PBE gives C3 Ge1 Sn1 V3 [#25] a DOS near EF (about ±0.2 eV) of 0.538 states/eV per atom.
PBE gives Hf3 Pt1 [#194] (under an applied pressure of 2.5 GPa) a DOS near EF (about ±0.2 eV) of 0.991 states/eV per atom.
WC predicts that C1 Ca1 Na4 S1 [#187] (shear strain of +1.5% between the [11-20] and [0001] directions) (remark: doubtful) has a DOS near EF (about ±0.2 eV) of 0.124 states/eV per atom.
r2SCAN gives Re1 S4 Sn1 [#10] a DOS near EF (about ±0.2 eV) of 0.624 states/eV per atom.
PBEsol predicts that C1 Ge2 Pb3 [#119] has a DOS near EF (about ±0.2 eV) of 0.302 states/eV per atom.
PW91 predicts that Al1 Ga1 Nd2 O6 [#148] (+3% isotropic strain within the (0001) plane) has a DOS near EF (about ±0.2 eV) of 3.161 states/eV per atom, a spin polarization P close to the Fermi level of 100 % and a largest on-site spin moment of 3.006 Bohr magnetons.
PBEsol gives Ag1 Li3 [#225] (+2.4% isotropic strain within the (001) plane) a DOS near EF (about ±0.2 eV) of 0.366 states/eV per atom, a ⟨vF⟩ of 7.716 10⁵ m/s, a strain energy per atom of 0.744 meV/atom and a ⟨σ∥⟩ (tension positive) of 0.268 GPa.
PBE predicts that AuAgSn3 [C2] (+4.5% uniaxial strain along [100], other dimensions held) has a DOS near EF (about ±0.2 eV) of 0.390 states/eV per atom.
LDA (VWN) predicts that Se4 Sn1 Ta1 [#187] has a DOS near EF (about ±0.2 eV) of 0.538 states/eV per atom.
revPBE gives Nb3 W1 [#123] (-0.8% isotropic strain within the (100) plane) a DOS near EF (about ±0.2 eV) of 1.150 states/eV per atom, a strain energy per atom of 1.202 meV/atom and a ⟨σ∥⟩ (tension positive) of -1.620 GPa.
LDA+SOC predicts that In6GaSb [P-6m2] has a DOS near EF (about ±0.2 eV) of 0.542 states/eV per atom.
PBEsol gives BaTaO3 [Pm-3m] a DOS near EF (about ±0.2 eV) of 0.223 states/eV per atom.
rev-vdW-DF2 gives Pt1 Se4 Ti1 [#164] (+2% isotropic strain within the (0001) plane) a DOS near EF (about ±0.2 eV) of 0.328 states/eV per atom, a strain energy per atom of 7.479 meV/atom and a ⟨σ∥⟩ (tension positive) of 2.775 GPa.
r2SCAN predicts that Ag1 Hf2 [#139] (at the lattice parameters of Hf2Cu) has a DOS near EF (about ±0.2 eV) of 0.348 states/eV per atom and a ⟨vF⟩ of 4.995 10⁵ m/s.
PBEsol gives Co3 Fe5 [#229] (+1.5% isotropic strain within the (111) plane) a DOS near EF (about ±0.2 eV) of 0.470 states/eV per atom, a spin polarization P close to the Fermi level of -31.67 %, a largest on-site spin moment of 2.675 Bohr magnetons, a strain energy per atom of 6.560 meV/atom and a ⟨σ∥⟩ (tension positive) of 6.626 GPa.
r²SCAN+D3(BJ)-ATM predicts that As3 In5 N2 [#160] (uniaxial [0001] strain of +1.6%) has a DOS near EF (about ±0.2 eV) of 0.133 states/eV per atom.